DFT results

We ran B2GP-PLYP-D3(BJ)//ωB97X-D3(BJ) on the gas-phase dissociative ionization e⁻ + Mg(vinyl)Cl → MgCl⁺ + C2H3 + 2 e⁻ (remark: not checked against measurements) and found that its thermochemical threshold energy at 0 K is 10.76 eV.
We ran DD-r2SCAN on the C_O defect in beta-Ga2O3 (O sublattice position coordinated by 3 Ga atoms, mean separation 1.91 Å, total spin magnetization 1 μB (charge state +3), 0 μB (charge state +2), metastable state of the +3 defect) (remark: it has rearranged away from the named sites; one charge is never the lowest (negative U); from an extrapolated curve; such barriers missed their lab check, and real ones can be far lower) and found that its classical capture barrier from the configuration-coordinate curves (electron capture at charge +3) is 0.39 eV.
We ran r2SCAN on r2SCAN+rVV10 geometries on an F atom (bonded to Hf, and to Al of the surface) of intact adsorbed HfF4 on amorphous Al2O3 with a surface OH density of 7.2 nm⁻² (adsorbed at a surface density of 0.90 × 10¹⁴ per cm²) (remark: one small patch, and a learned potential made the glass; the surface is metastable, as it has a lower form; a bond of the surface opens) and found that its Bader charge of F (ground state) is -0.83 e, its Bader charge of F (with the core hole, counting its charge) is -0.02 e and its adsorbate's gain of Bader electrons with the core hole (which overstates the charge transfer) is 0.15.
When the reaction Si-H* + MgCp2 → Si-Mg(C5H5)* + CpH (ligand exchange on a hydrogen-ended surface) on Si(111) with all top-layer Si atoms singly H-terminated (periodic cell with a 1.15 nm² cross section) is calculated with rev-vdW-DF2//r2SCAN+rVV10 (remark: not checked against measurements), the activation barrier (from the adsorbed state) is 1.38 eV, the transition-state energy (relative to the separated reactants) is 0.99 eV, the reverse barrier (from the adsorbed products) is 0.88 eV and the overall barrier (largest rise from any state to a later one, desorption included) is 1.38 eV.
When the reaction Al(C2H5)* → Al* + C2H5* on Al-terminated Al3Ti(110) is calculated with rev-vdW-DF2 (remark: this method missed its lab check), the activation barrier from the adsorbed reactant is 1.06 eV.
We ran B2GP-PLYP-D3(BJ)//ωB97X-D3(BJ) on gaseous VO(OMe)2 (name: dimethoxooxovanadium) (remark: not checked against measurements) and found that its vertical ionization energy is 7.54 eV, its adiabatic ionization energy is 7.44 eV, its vertical electron affinity is 0.40 eV, its adiabatic electron affinity is 0.84 eV and its anion vertical detachment energy is 1.37 eV.
When an O atom (bonded to 4 In; 3.03 Å from the defect) at interstitial H (charge -1; as a hydroxyl; nearest metals Zn at 2.3 Å, Ga at 2.4 Å, In at 2.6 Å, In at 2.6 Å and In at 2.9 Å) in amorphous indium gallium zinc oxide with an atomic ratio of In:Ga:Zn = 10:1:1 is calculated with DFT-r2SCAN (remark: such values missed their lab check; a learned potential made the glass; it may ionize in a larger cell; metals trap two of the electrons, and in HSE06 such forms are almost never as stable as charge +1; includes a lasting rearrangement of the glass), the quadrupole coupling C_Q of ¹⁷O is 2.00 MHz and the field-gradient asymmetry η is 0.89.
We ran r2SCAN + spin-orbit coupling on NaCl-type AgF (r²SCAN geometry) (remark: its Fermi surface is small, so slight doping could change this greatly; it has a gap, or nearly one, in some functional, so may be no metal; the lattice has imaginary phonons at 295 K in one or more functionals) and found that its mean Fermi velocity is 2.40 ×10⁵ m/s.
When a C atom (in a molecule with no bond to the surface; bonded to 2 O and C) of intact adsorbed CF3COOH on hydroxylated α-cristobalite SiO2(101) (single silanols, 4.9 OH/nm²) (adsorbed at a surface density of 0.61 × 10¹⁴ per cm²) is calculated with PBEsol ΔSCF on r2SCAN+rVV10 geometries (remark: its lab check passed, but had no case like this; less sure, as electrons probably drifted into a level that the hole pulls down), the core-level C 1s binding energy (from the vacuum level of the adsorbate-free surface, calibrated to one measured line) is 295.64 eV.
When interstitial O in amorphous In-Ga-Zn oxide (In:Ga:Zn = 4:1:1) (at a site where it rests at charge 0 as a peroxide ion, with O bonded to Zn at 2.01 Å, In at 2.21 Å, In at 2.65 Å, and O bonded to In at 2.20 Å, In at 2.26 Å) is calculated with DFT-r2SCAN (remark: a learned potential made the glass; not checked against measurements, and a related check on crystals missed; the RPA puts such levels lower in energy; one site in one model; includes a lasting rearrangement of the glass), the transition level below conduction band (0/-2) is 0.16 eV.
We ran DFT-HSE06 on the As_Y defect in Al3N4Y (space group Cm) (ordered phase of the alloy) (remark: a further charge may be stable) and found that its highest stable charge is 2 e and its lowest stable charge is 0.00 e.
We ran r2SCAN+rVV10 on the reaction In(acac)3* → In vacancy + In(acac)3(g) at a top In atom (originally bonded to 3 O and 3 F) on fluorinated (111) surface of cubic bixbyite In2O3, 3.4 F atoms/nm² (lateral cell area of 1.78 nm²) (remark: not checked against measurements; a state may be metastable) and found that its desorption energy of the etch product is 4.48 eV.